DFT results

| compound | symmetry | case | method | remark | result |
|---|---|---|---|---|---|
| α-quartz SiO2 | P3221 | F on O's site next to Ge on Si's site, charge 0, spin 1/2, about C1 symmetry, nucleus: O with 1 Si at 1.60 Å and 1 Ge at 1.75 Å, 1.75 Å from the atom with the most spin | HSE06 | - | ¹⁷O isotropic hyperfine coupling constant -78.7 MHz; ¹⁷O anisotropic HFCC A_aniso (A∥ = A_iso + 2A_aniso) -17.5 MHz; ¹⁷O CQ -6.21 MHz; EFG asymmetry (Vxx − Vyy)/Vzz 0.31; site spin magnetisation (Voronoi-cell integration) 0.102 electrons; Ns↑ − Ns↓ in the atom's PAW sphere 0.009 electrons |
| cyclo-CH₂CH₂CH₂CH₂CH₂CH₂ adsorbed on Ru(101̄1) | - | - | optB88-vdW//rev-vdW-DF2 | the same calculation in rev-vdW-DF2 missed its lab check on binding energies | Gibbs adsorption energy within the harmonic approximation at 200 °C and 10 Pa 0.25 eV; Gibbs adsorption energy within the harmonic approximation at 300 °C and 10 Pa 0.48 eV; Gibbs adsorption energy within the harmonic approximation at 400 °C and 10 Pa 0.70 eV |
| AlF₃(a) → AlF₂(a) + F(a) on IrAl(110)-Al/Ir | - | - | RPBE//rev-vdW-DF2 | this method puts whole depositions too far uphill | ΔE of reaction with adsorbates at infinite separation 0.60 eV |
| interstitial H in amorphous In-Ga-Zn oxide (In:Ga:Zn = 3:2:1) | - | 174-atom sample no. 2, Fermi level at the conduction band minimum, against ½H2 | HISS | a learned potential made the glass; not checked against measurements; includes a lasting rearrangement of the glass | formation energy E_f at the most favorable site for OH with two neighboring trapped electrons at charge -1 -0.68 eV |
| CH2CH adsorbed on Si-terminated NbSi2(10-12) | - | - | r2SCAN+rVV10//rev-vdW-DF2 | the same calculation in rev-vdW-DF2 missed its lab check | formation energy w.r.t. CH₄(g) + H₂(g) 1.55 eV |
| initially bare rutile TiO2(110), after replacing 3.5 O per nm² by 2 Br each | - | 1.15 nm² cell | rev-vdW-DF2//r2SCAN+rVV10 | sensitive to the slab's thickness | change in vacuum level on surface modification, aligned to the potential in the slab interior 0.69 eV |
| pristine W(110) | - | reaction NMe3 → C3H8N* + H* (by C-H scission; NMe3 = trimethylamine), 1.13 nm² cell | RPBE//r2SCAN+rVV10 | not checked against measurements | reaction energy from the separated reactants to the adsorbed products, with the surface annealed -0.73 eV |
| Cl on O's site in amorphous In-Ga-Zn oxide (In:Ga:Zn = 1:1:2) | - | at an O site originally bonded to Zn at 1.93 Å, Zn at 2.01 Å, In at 2.08 Å, Zn at 2.11 Å, Fermi level at the conduction band minimum, against ½Cl2 and ½O2 | HSE06 | a learned potential made the glass; not checked against measurements; one site in one model; the ion has left its site, so it's more like an interstitial near a neutral vacancy | formation energy in charge state -1 1.92 eV |